Calculated properties

Ni3N [P-6m2] was studied in DFT-LDA, where its net magnetic moment equals 0.12 μB per atom.

Within r2SCAN+SOC, K2NiF4-type VSr2O4 ((001)-plane biaxial strain: +3%, cell clamped out of plane) is found to have a net magnetic moment of 0.14 μB per atom.

Within HSE06 hybrid DFT, V3Ba2O9 [P2_1] (uniaxially strained by +1.5% along [001]) is found to have a net magnetic moment of 0.07 μB per atom.

Within r2SCAN meta-GGA, CrAu2O2 [P-3m1] (ε_biax = +1% in the (0001) plane) (remark: doubtful: the k-mesh, or the interpolation on it, may be too coarse) is found to have a net magnetic moment of 0.54 μB per atom.

Within HSE06 hybrid DFT, GaNiF6 [R-3] (remark: doubtful: a missing or small moment may come from starting with too little spin, or none) is found to have a net magnetic moment of 0.12 μB per atom.

Cu4CoCdO6 [Pmm2] was studied in r2SCAN meta-GGA (remark: not the ground state; doubtful), where its net magnetic moment equals 0.12 μB per atom.

Within r2SCAN+rVV10, MnNi [R-3m] is found to have a net magnetic moment of 2.02 μB per atom.

IrMnSrAs2 [F222] was studied in HSE06 hybrid DFT (remark: doubtful: it relaxed to a cell whose proportions differ from the given one's by over 8%), where its net magnetic moment equals 0.00 μB per atom.